{"compound": "ordered Hf0.5Zr0.5O2", "space_group": "P-1, #2", "system": "Zn at an interstitial site (Zn_i), atomically ordered alloy", "method": "r2SCAN", "nearest-neighbour Zn–O distance, charge state 0 [Å]": 1.92}
{"compound": "a single Ru adatom at an A step (with a square microfacet) of Ru(0001)", "method": "transition-state theory on r2SCAN+rVV10 with PBEsol's prefactor", "remark": "this method missed its lab check on barriers; the slab's magnetism may be an artefact", "hop-over (roll-over) step-descent rate per path at 25 °C [s⁻¹]": 0.00032, "hop-over (roll-over) step-descent rate per path at 100 °C [s⁻¹]": 0.53, "hop-over (roll-over) step-descent rate per path at 250 °C [s⁻¹]": 2500, "hop-over (roll-over) step-descent rate per path at 400 °C [s⁻¹]": 270000}
{"compound": "W", "space_group": "Im-3m, #229", "system": "substitutional Ag on the W site at the maximum of the generalized stacking fault energy (GSFE) curve for 1/2[11-1] slip on the (112) plane", "method": "r2SCAN", "QTAIM charge of Ag in the site adjacent to the fault plane [e]": -0.55, "shortest interatomic distance from Ag at the site adjacent to the fault plane (closest site) [Å]": 2.721, "net atomic charge of Ag from Bader analysis, far from the fault [e]": -0.51, "Ag nearest-neighbour distance far from the fault plane [Å]": 2.787, "relaxation volume far from the fault [Å^3]": 1.0}
{"compound": "columnar-ordered Sc-substituted wurtzite AlN (Sc on 41.7% of cation sites, filled columns parallel to the c axis)", "system": "Al28Sc20N48 supercell, zero stress", "method": "r2SCAN", "remark": "the same calculation in r2SCAN+rVV10 missed its lab check", "high-frequency dielectric constant perpendicular to the c axis": 5.15, "optical dielectric constant along the c-axis": 5.38}
{"compound": "β-Si3N4", "space_group": "P63/m, #176", "system": "Si vacancy adjacent to O at an interstitial site (V_Si–O_i), charge -3, spin 1/2, about Cs symmetry, nucleus: N with 2 Si at 1.61 to 1.62 Å, 3.65 Å from the atom with the most spin", "method": "DD-PBE0 on HSE06 geometries", "isotropic part of the nitrogen-14 hyperfine tensor [MHz]": 5.70, "¹⁴N anisotropic hyperfine constant b (A∥ = a + 2b) [MHz]": 0.89, "¹⁴N quadrupole coupling constant e²qQ/h [MHz]": 1.17, "spin density integrated over the atom's Voronoi cell [electrons]": 0.017}
{"compound": "the gas-phase dissociation SiBrI → SiBr + I", "method": "r2SCAN-D4//ωB97X-D3(BJ)", "remark": "not checked against measurements", "ΔE_diss(0 K) [eV]": 2.92}
{"compound": "elementary step AlH(CH3)Cl* + * → Al(CH3)Cl* + H* on RuAl(100) with Al termination", "method": "rev-vdW-DF2", "remark": "this method puts whole depositions too far uphill", "ΔE_rxn (species adsorbed separately) [eV]": 0.81}
{"compound": "the reaction Al(N(CH3)2)(Cp)* → Al(N(CH3)2)* + (Cp)* on Al/Sc-terminated Al3Sc(111)", "method": "RPBE//rev-vdW-DF2", "forward activation barrier from the adsorbed reactant [eV]": 0.49}
{"compound": "Ti(CH2)(CH3)Cp2 adsorbed on Si/Ti-terminated C54-TiSi2(131) (axes a < b < c)", "method": "rev-vdW-DF2", "remark": "this method missed its lab check", "formation energy with Ti(s), CH4(g) and H2(g) as reference states [eV]": 9.92}
{"compound": "zinc-blende InP", "space_group": "F-43m", "system": "interstitial Cl", "method": "HSE06", "remark": "a lower state may be missing; this method missed its lab check", "most positive thermodynamically stable charge state [e]": 1, "lowest stable defect charge state [e]": -1}
{"compound": "bare rutile-phase TiO2(110) slab", "system": "reaction Ti* + Hhfac(g) → Ti(hfac)* + H* (on O) at a top Ti atom (originally bonded to 5 O), 1.15 nm² slab cell", "method": "RPBE//r2SCAN+rVV10", "remark": "not checked against measurements; sensitive to the slab's thickness", "reaction energy for uptake of the ligand [eV]": -0.10}
{"compound": "Rh(C5H7O2)3 adsorbed on O-modified Rh(111) (5.1 O adatoms per nm²)", "system": "1.57 nm² cell, acac: acetylacetonate", "method": "r2SCAN+rVV10//rev-vdW-DF2", "remark": "the same calculation in rev-vdW-DF2 missed its lab check on clean surfaces; the slab's lower magnetic state isn't used", "adsorbate binding energy (negative = attractive) [eV]": -2.57, "change in adsorbate binding energy from the clean surface (positive = weakened, negative = strengthened) [eV]": 0.70}
{"compound": "normally bonded Si-Si pair near the interface between SiO2 and the (001) face of Si0.5Ge0.5 constrained to the Si in-plane lattice parameter", "system": "1.6 Å into the Si0.5Ge0.5 from interface 1, total charge +1, reaction: Si-H-Si → Si-Si + H on a nearby anion", "method": "HSE06", "remark": "one path at one site in one model; the products have a lower arrangement; not checked against measurements", "reverse reaction barrier [eV]": 0.89, "reaction energy ΔEr (EFS − EIS) [eV]": 0.59}
{"compound": "gas-phase reaction AlBr3(NCMe) → AlBr3 + MeCN", "system": "NCMe: acetonitrile", "method": "PBE0-D3(BJ)", "remark": "this method missed its lab check", "ΔH_diss(298 K) of the bond [kJ mol⁻¹]": 115.5, "reaction entropy ΔSr (298 K, 1 bar) [J/(mol K)]": 143}
{"compound": "amorphous Al2SiO5", "system": "reaction Al-O + H2O → Al-OH + H-O of one molecule with one Al-O bond, at one 1.87 Å bond picked as typical, with the attacked Al bonded to 5 O, and the leaving O to 4 Al at angles of 84°, 123° and 138° to the bond", "method": "transition-state theory on r2SCAN+rVV10", "remark": "not checked against measurements; a learned potential made the glass; other bonds change too; may be several orders of magnitude too high; the search is unsure in glasses with a metal; the highest of 2 saddles; includes the molecule's move from another atom, where it may react more easily; no tunnelling or back reaction", "base-10 logarithm of the unimolecular rate constant in s⁻¹ for reaction of the pre-reactive complex at 25 °C": -23.0}
{"compound": "amorphous HfO2 with 6.7 OH per nm²", "system": "C atom (bonded to 2 H and 2 C; one of 4 alike) of intact adsorbed HexSH, coverage 0.84 per nm²", "method": "r2SCAN+rVV10", "remark": "one small patch, and a learned potential made the glass", "C-H bond distance [Å]": 1.10, "length of the shortest carbon–carbon bond [Å]": 1.52, "max. C-C bond distance [Å]": 1.53, "vertical distance above the highest heavy atom of the adsorbate-free surface [Å]": 0.4}
{"compound": "isolated neutral Li–Hf atom pair", "system": "b = 0 trajectory on the lowest electronic state found, as a function of relative translational energy", "method": "scalar-relativistic MP2", "remark": "not checked against measurements", "distance of closest approach at 300 eV [Å]": 0.528, "distance of closest approach at 1000 eV [Å]": 0.345, "distance of closest approach at 3000 eV [Å]": 0.2174}
{"compound": "gaseous Ni(CO)3(N2)", "method": "PBE0-D3(BJ)", "molecular dipole moment [D]": 0.96, "highest occupied molecular orbital (HOMO) energy [eV]": -7.37, "calculated HOMO–LUMO gap [eV]": 5.96, "ZPE [kJ mol⁻¹]": 83.4, "standard molar entropy S°_m(298 K) [J/(mol K)]": 413, "calculated harmonic wavenumber of the strongest IR absorption band [cm^-1]": 2135}
{"compound": "one adsorbed Ru atom on a (111)-oriented Ir substrate compressed by 1.5% along both in-plane directions", "method": "r2SCAN+rVV10", "remark": "this method missed its lab check on metal adatoms", "adsorption energy relative to the free atom (negative = bound) [eV]": -4.844}
{"compound": "quartz (SiO2)", "space_group": "P3221, #154", "system": "Os-on-Si substitution (Os_Si), most stable configuration of each charge state", "method": "HSE06", "remark": "the supercell may bias an open shell's anisotropy; not checked against measurements", "rate of change of the formation energy with equibiaxial tensile strain in (001), charge +1, Fermi level at the top of the valence band [meV/%]": 16, "strain sensitivity of the defect formation energy under [100] uniaxial tensile stress, signed minimum over orientations (q = +1, Fermi level at VBM) [meV/%]": -12, "formation energy change per unit tensile strain under [100] uniaxial stress, highest value over orientations, q = +1, EF at the valence band maximum [meV/%]": 19}
{"compound": "the aqueous equilibrium [MoO2(H3SiO4)(OH)(H2O)2] ⇌ [MoO3(H3SiO4)]⁻ + 2 H2O + H⁺", "system": "ligand, in any protonation state: silicate", "method": "ωB97M-V/SMD//B3LYP-D4 with 12 explicit outer waters", "remark": "this method missed its lab check; the method's mean absolute error on like measurements is 1.6 log units", "acid ionization constant (pK_a) at 25 °C": 2.0, "ΔrG° at 25 °C [kJ mol⁻¹]": 11.3}
{"compound": "AlN", "system": "N-on-Al antisite (N_Al), M_tot = 0 μ_B at q = 0, M_tot = 1 μ_B at q = -1, metastable state at q = -1", "method": "r2SCAN", "remark": "a lower electronic state was found; such values missed their lab check", "energy released on relaxing charge state 0 from the equilibrium geometry of charge state -1 to its own [eV]": 0.95, "mean number of phonons emitted (Huang–Rhys factor) on relaxing in charge state 0 from the charge -1 geometry": 16, "effective phonon energy at charge 0, 0/-1 configuration coordinate [meV]": 54, "energy released on relaxing charge state -1 from the equilibrium geometry of charge state 0 to its own [eV]": 2.22, "mean number of phonons emitted (Huang–Rhys factor) on relaxing in charge state -1 from the charge 0 geometry": 51, "effective phonon energy at charge -1, 0/-1 configuration coordinate [meV]": 41}
{"compound": "underdense amorphous InGaZnO4 of density 5.53 g/cm³", "system": "O atom (bonded to 1 Ga and 2 Zn; 3.08 Å from the defect) at an O vacancy holding two H (charge 0; as two H on metals; the missing O was bonded to 1 In, 1 Ga and 1 Zn; nearest metals Zn at 2.6 Å, In at 2.6 Å, Ga at 2.7 Å, Zn at 2.9 Å and Zn at 3.2 Å)", "method": "r2SCAN", "remark": "such values missed their lab check; a learned potential made the glass", "C_Q (e²qQ/h) of ¹⁷O [MHz]": 4.40, "η (EFG)": 0.21}
{"compound": "sapphire (Al2O3)", "system": "Er-on-Al substitution (Er_Al), charge state 0, defect concentration 1×10²⁰ cm⁻³, T = 300 K, within the RTA", "method": "PBEsol (partly with r2SCAN force constants) + T-matrix and Boltzmann transport", "remark": "the same calculation in r2SCAN missed its lab check; may not be converged in the phonon mesh", "upper cutoff frequency for 50% of the cumulative phonon thermal conductivity [THz]": 5.4, "phonon mean free path at 50% cumulative thermal conductivity [nm]": 26}
{"compound": "AlMe2Cl adsorbed on hydroxylated bixbyite In2O3(111), with 3.4 bridging OH per nm²", "system": "coverage 0.56 × 10¹⁴ cm⁻², molecular state", "method": "ωB97M-V//r2SCAN+rVV10", "remark": "not checked against measurements; at best metastable, as a reacted form is lower in r2SCAN+rVV10", "Ead with ½ E([AlMe2Cl]2) as the gas-phase reference [eV]": -2.07}
{"compound": "clean TiN(100) surface with an adsorbed Mo_5 cluster", "system": "without surface reaction", "method": "RPBE", "remark": "the same calculation in r2SCAN+rVV10 missed its lab check", "energy of the heaped or upright form less the flat-lying form [eV]": -0.54}
{"compound": "methyl-terminated OSG (SiCOH) with Me/Si ≈ 0.67 (Si27C18O45H54 cell)", "system": "reaction Si-CH3 + NH3 → Si-NH2 + CH4 of one molecule with one Si-CH3 bond, one representative site, d(Si–C) = 1.84 Å, attacked Si bound to 3 O + 1 C, leaving C to 3 H + 1 Si, ∠Si–C–X = 109°, 111°, 113°", "method": "transition-state theory on r2SCAN+rVV10", "remark": "not checked against measurements; the glass is a bond-switching model; no tunnelling or back reaction", "log10 of the pre-exponential factor in s⁻¹ at 900 °C, including the zero-point contribution": 12.4}
{"compound": "zinc-blende AlP", "space_group": "F-43m", "system": "Co on Al's site, charge -1, 3 unpaired electrons, no free-carrier scattering, 1e20 defects/cm³", "method": "r2SCAN + T-matrix and Boltzmann transport", "remark": "this method missed its lab check on dopants that give free carriers; the defect's scattering is probably a little low; leaves out scattering by the defect's spin or reorientation", "κL at 200 K [W/(m·K)]": 98.8, "κL at 400 K [W/(m·K)]": 50.9, "κL at 600 K [W/(m·K)]": 34.5}
{"compound": "In in place of one Si atom 3.0 Å below the Co/Si-terminated CoSi(100) surface", "method": "r2SCAN+rVV10 on rescaled rev-vdW-DF2 geometries", "remark": "the same calculation in rev-vdW-DF2 missed its lab check on pure metals; the slab may have a lower magnetic state", "E_seg (vs. equivalent site 4.4 Å deep, negative when this site is preferred) [eV]": -0.09}
{"compound": "glassy Ga2O3", "system": "O atom (bonded to 3 Ga; 2.94 Å from the defect) at an O vacancy holding one H (charge -1; as H on metal; the missing O was bonded to 3 Ga; nearest metals Ga at 1.5 Å, Ga at 1.7 Å, Ga at 2.2 Å, Ga at 2.9 Å and Ga at 3.4 Å)", "method": "r2SCAN", "remark": "such values missed their lab check; a learned potential made the glass; metals trap two of the electrons, and in HSE06 such forms are almost never as stable as charge +1; includes a lasting rearrangement of the glass", "C_Q (e²qQ/h) of ¹⁷O [MHz]": 5.59, "η (EFG)": 0.56}
{"compound": "amorphous In-Ga-Zn oxide (In:Ga:Zn = 4:1:1)", "system": "In atom (neighbours O at 2.11, 2.12, 2.14, 2.19, 2.24 and 2.38 Å; nearest metal In at 3.13 Å; 4.39 Å from the defect) at an O vacancy holding one H (charge 0; as H on metal; the missing O was bonded to 3 In and 1 Zn; nearest metals In at 1.9 Å, Ga at 1.9 Å, In at 2.5 Å, In at 3.0 Å and Zn at 3.0 Å)", "method": "LAK on r2SCAN geometries", "remark": "a learned potential made the glass; the structure isn't a minimum in HSE06; it may ionize in a larger cell; this form is never the stable one in HSE06", "s-orbital spin population in the atom's PAW sphere [electrons]": 0.001, "p-orbital spin population in the atom's PAW sphere [electrons]": 0.000, "spin-up minus spin-down d occupation in the atom's PAW sphere [electrons]": 0.000}
{"compound": "gas-phase reaction AsEt3 + NH3 → AsEt2(NH2) + C2H6", "method": "r2SCAN-D4//PBE0-D3(BJ)", "remark": "not checked against measurements", "heat of reaction at 298 K (ΔH, negative if exothermic) [kJ mol⁻¹]": -7.5}